Computed values

Within ωB97M-V/SMD//B3LYP-D4, the transition state in the aqueous cleavage of the Si-Cl bond of Si(SiH3)3-Cl (a cluster model of silicon after a halogen's etch) by HF (no further explicit waters, etchant at 1 mol/L, direct path with no adduct; at this point: Si-F forms, Si-Cl breaks and H transfer) is found to have a Si-Cl Wiberg bond order (bond to the leaving group) of 0.32, an intrinsic atomic orbital charge on the central Si of 0.33 e, an intrinsic atomic orbital charge on the leaving Cl of -0.53 e and a Si-F Wiberg bond order (forming bond) of 0.21.